SevenNet-0 (machine-learned potential) predicts that Sc4RuAg2Ga (R-3m) has a G_H of 16.27 GPa, a Young's modulus E in the Hill approximation of 45.69 GPa, an elastic constant C11 of 106.7 GPa, an elastic constant C12 of 67.03 GPa, an elastic constant C13 of 60.69 GPa and an elastic constant C33 of 125.9 GPa.